First-principles data

NaMoC3 [Pm-3m], on the lattice of NaMoO3
functional: GGA-PBE
remark: doubtful
density of states within about 0.2 eV of the Fermi level: 0.602 states/eV per atom

titanium diselenide [P-3m1], on the lattice of TiS2
functional: optB88-vdW
density of states within about 0.2 eV of the Fermi level: 0.314 states/eV per atom
mean Fermi velocity: 4.582 10⁵ m/s

GeSi3C4 [Pmm2]
functional: r²SCAN
density of states within about 0.2 eV of the Fermi level: 0.159 states/eV per atom

Fe2Co3Pt3 [P-4m2], -2.4% uniaxial strain along [001]
functional: GGA-PBEsol
density of states within about 0.2 eV of the Fermi level: 0.809 states/eV per atom
spin polarisation near the Fermi level: -48.31 %
largest spin moment on one atom: 3.008 μB

NbWS2Te2 [P3m1], +0.8% uniaxial strain along [1-100]
functional: PBE+D3(BJ)
density of states within about 0.2 eV of the Fermi level: 0.636 states/eV per atom
energy relative to the unstrained cell: 0.535 meV/atom
uniaxial stress, positive in tension: 1.152 GPa

Hf2S2SeTe [P3m1]
functional: rSCAN
density of states within about 0.2 eV of the Fermi level: 0.287 states/eV per atom

CoPSe3 [R-3], at 2 GPa
functional: DFT-LDA
density of states within about 0.2 eV of the Fermi level: 0.369 states/eV per atom

NiAl7 [C2/m], -2.25% biaxial strain in the (001) plane, other dimensions held
functional: GGA-PBE
remark: doubtful: the k-mesh, or the interpolation on it, may be too coarse
density of states within about 0.2 eV of the Fermi level: 0.387 states/eV per atom

face-centered cubic platinum
functional: WC
density of states within about 0.2 eV of the Fermi level: 1.820 states/eV per atom
mean Fermi velocity: 4.232 10⁵ m/s

Zr3Mo2N5 [R-3m], -1.5% biaxial strain in the (0001) plane
functional: GGA-PBEsol
density of states within about 0.2 eV of the Fermi level: 0.459 states/eV per atom
energy relative to the unstrained cell: 6.760 meV/atom
mean in-plane stress, positive in tension: -6.446 GPa

Zn2SeTe [P-6m2], on the lattice of Mn2SeTe
functional: LDA (VWN)
density of states within about 0.2 eV of the Fermi level: 0.229 states/eV per atom
mean Fermi velocity: 4.822 10⁵ m/s

InGaNAs [R3m]
functional: r2SCAN+D3(BJ)
density of states within about 0.2 eV of the Fermi level: 0.340 states/eV per atom
mean Fermi velocity: 7.963 10⁵ m/s

SnSi2CGe2 [Imm2], +3% shear strain between [001] and [100]
functional: WC
density of states within about 0.2 eV of the Fermi level: 0.219 states/eV per atom
energy relative to the unstrained cell: 2.330 meV/atom
shear stress: 1.369 GPa

CsCl-type NiGa
functional: GGA-PBE
density of states within about 0.2 eV of the Fermi level: 0.449 states/eV per atom
mean Fermi velocity: 6.791 10⁵ m/s

purple plague (AuAl2) [Fm-3m], +1% uniaxial strain along [111], other dimensions held
functional: r²SCAN
density of states within about 0.2 eV of the Fermi level: 0.295 states/eV per atom
mean Fermi velocity: 11.18 10⁵ m/s
energy relative to the unstrained cell: 1.102 meV/atom
uniaxial stress, positive in tension: 1.920 GPa

CaAl2CGe [P3m1]
functional: TPSS
density of states within about 0.2 eV of the Fermi level: 0.200 states/eV per atom

B2 CdLa
functional: rev-vdW-DF2
density of states within about 0.2 eV of the Fermi level: 1.348 states/eV per atom
mean Fermi velocity: 3.146 10⁵ m/s

NbWS3Se [P3m1]
functional: GFN1-xTB (tight binding)
density of states within about 0.2 eV of the Fermi level: 0.744 states/eV per atom
shear modulus (Hill average): 19.52 GPa
Young's modulus (Hill average): 52.25 GPa
elastic constant C11: 133.7 GPa
elastic constant C12: 39.98 GPa
elastic constant C13: 15.14 GPa

InAgTe2 [P-42_1m], +1.5% biaxial strain in the (100) plane
functional: r²SCAN
remark: doubtful
density of states within about 0.2 eV of the Fermi level: 0.166 states/eV per atom

AlSn [R-3m]
functional: r²SCAN
density of states within about 0.2 eV of the Fermi level: 0.465 states/eV per atom
mean Fermi velocity: 14.57 10⁵ m/s

HfTiCl6 [P312], at 3 GPa
functional: r²SCAN
density of states within about 0.2 eV of the Fermi level: 0.691 states/eV per atom
spin polarisation near the Fermi level: 100 %
largest spin moment on one atom: 1.382 μB

ReSSe, sheet
functional: vdW-DF-C09
density of states within about 0.2 eV of the Fermi level: 0.441 states/eV per atom

FeNiN [P4/mmm], +1.5% biaxial strain in the (001) plane, other dimensions held
functional: GGA-PBEsol
density of states within about 0.2 eV of the Fermi level: 0.744 states/eV per atom
mean Fermi velocity: 2.679 10⁵ m/s
spin polarisation near the Fermi level: -10.44 %
largest spin moment on one atom: 2.197 μB
energy relative to the unstrained cell: 7.021 meV/atom
mean in-plane stress, positive in tension: 7.775 GPa

HfZrCN [R3m]
functional: DFT-LDA
density of states within about 0.2 eV of the Fermi level: 0.241 states/eV per atom
mean Fermi velocity: 8.532 10⁵ m/s